crystal  system  method  remark  incorporation energy of Zn from wurtzite ZnO, with monoclinic ZrO2 as by-product [eV per Zn]
vacuum-separated ZrO2 (001) slab containing 6 cation planes and constructed from the non-centrosymmetric orthorhombic structure (space group Pca2_1)  polar axis c, 1×2 cell, with 2 × (OH⁻ added on the positive face and H⁺ added on the negative face), doped with 1 Zn for Zr and 1 O vacancy per 53 Å² cell, dopants in the outermost cation layer at the polarization's negative face  r2SCAN on r2SCAN+rVV10 geometries  not checked against measurements  -0.028